DFT results

PbBiSbB2O7 in R3
functional: HSE
computed lowest direct band-gap energy E<sub>dir</sub>: 3.826 eV
hole effective mass m<sub>h</sub>* harmonically averaged over directions: 0.617 m_0

AsGa<sub>2</sub>P in P-3m1
functional: HSE
average DOS within approximately ±0.4 eV of the Fermi level: 0.268 states/eV per atom